Calculated properties

[r²SCAN] In_As point defect near the HfO2/In-terminated InAs(001) heterointerface, 1.1 Å into the InAs from interface 2, the lower cation-terminated (001) face of InAs against HfO2, at a site bonded to 4 In (remark: one site in one model; includes a wider rearrangement of the stack; not converged with the cell's size; the same calculation in HSE06 missed its lab check): Hubbard U of the defect level, U_eff, with q = +3 as the middle charge state = -0.75 eV
[HSE06] C on Si's site near the interface of SiO2 on 4H-SiC(11-20), 2.1 Å into the amorphous SiO2 from interface 2, at a site bonded to 4 O (remark: one site in one model; not converged with the cell's size; this method missed its lab check): Hubbard U of the defect level, U_eff, with q = +1 as the middle charge state = 0.58 eV
[HSE06 (relaxed in HSE06)] self-trapped holes (a peroxide at charge +2) in amorphous Ga-Zn oxide (Ga:Zn = 1:2), mean over sites at the top of the valence band (remark: a learned potential made the glass; not checked against measurements, and a related check on crystals missed): effective correlation energy U_eff = -0.36 eV
[r²SCAN] H interstitial near the Al2SiO5/GaN(0001) interface, 2.4 Å into the GaN from interface 2, the N face, (000-1), of GaN against Al2SiO5, bonded to 1 Ga + 1 N at charge +1, bonded to 2 Ga at charge -1 (remark: one site in one model; the same calculation in HSE06 missed its lab check): Hubbard U of the defect level, U_eff, with q = 0 as the middle charge state = -2.52 eV
[TASK] an As vacancy near the interface of pseudomorphic Al0.25Ga0.75As on GaAs(001), 0.7 Å into the GaAs from interface 1, at a site bonded to 4 Ga (remark: one site in one model; the same calculation in HSE06 missed its lab check): Hubbard U of the defect level, U_eff, with q = +2 as the middle charge state = -0.34 eV, Hubbard U of the defect level, U_eff, with q = +1 as the middle charge state = 1.07 eV, Hubbard U of the defect level, U_eff, with q = 0 as the middle charge state = -0.10 eV
[HSE06] interstitial F near the interface of SiO2 on Si(001) (model 2), 1.3 Å into the Si from interface 1, bonded to 2 Si at charge +1, bonded to 1 Si at charge -1 (remark: one site in one model; includes a wider rearrangement of the stack; its rebonding leaves an atom further out short of a bond; the defect moves or rebonds away from this site; its depth differs with its charge; this method missed its lab check): Hubbard U of the defect level, U_eff, with q = 0 as the middle charge state = -0.24 eV
[r²SCAN] extra Si atom at an interstitial site near the SiO2/Si3N4 interface, 2.3 Å into the amorphous Si3N4 from interface 1, bonded to 2 N at charge +2, bonded to 1 N + 3 Si at charge -2 (remark: one site in one model; includes a wider rearrangement of the stack; its rebonding leaves an atom further out short of a bond; the same calculation in HSE06 missed its lab check): Hubbard U of the defect level, U_eff, with q = 0 as the middle charge state = 0.26 eV
[r²SCAN] Ga_Hf near the a-HfO2/a-InGaZn4O7 interface, 2.1 Å into the amorphous HfO2 from interface 2, at a site bonded to 8 O (remark: one site in one model; involves a charge at which the stack's own anions bond to each other; the same calculation in HSE06 missed its lab check): Hubbard U of the defect level, U_eff, with q = +1 as the middle charge state = 1.02 eV, Hubbard U of the defect level, U_eff, with q = 0 as the middle charge state = -0.69 eV
[TASK] interstitial O near the interface of monoclinic HfO2(001) on amorphous SiO2, 0.3 Å into the monoclinic HfO2 from interface 2, bonded to 2 O at charge +2, bonded to 2 Hf + 1 Si at charge -2 (remark: one site in one model; the same calculation in HSE06 missed its lab check): Hubbard U of the defect level, U_eff, with q = -1 as the middle charge state = -0.55 eV
[HSE06] oxygen vacancy near the interface between Al2O3 and Ga-terminated GaAs(001), 1.3 Å into the amorphous Al2O3 from interface 2, the lower cation-terminated (001) face of GaAs against Al2O3, at a site bonded to 2 Al + 1 Ga (remark: one site in one model; not converged with the cell's size; a lower structure may be missing; this method missed its lab check): Hubbard U of the defect level, U_eff, with q = +1 as the middle charge state = 0.06 eV
[HISS] O vacancy close to the SiO2/Si0.25Ge0.75(001) interface, with unstrained Si0.25Ge0.75, 4.0 Å into the amorphous SiO2 from interface 1, at a site bonded to 2 Si (remark: one site in one model; not converged with the cell's size; the same calculation in HSE06 missed its lab check): Hubbard U of the defect level, U_eff, with q = +1 as the middle charge state = -1.97 eV
[HSE06] Zn_Si near the a-SiO2/a-InGaZnO4 interface, 2.3 Å into the amorphous SiO2 from interface 1, at a site bonded to 4 O (remark: one site in one model; includes a wider rearrangement of the stack; involves a charge at which the stack's own anions bond to each other; not converged with the cell's size; this method missed its lab check): Hubbard U of the defect level, U_eff, with q = +1 as the middle charge state = 0.50 eV, Hubbard U of the defect level, U_eff, with q = 0 as the middle charge state = 1.00 eV, Hubbard U of the defect level, U_eff, with q = -1 as the middle charge state = 0.35 eV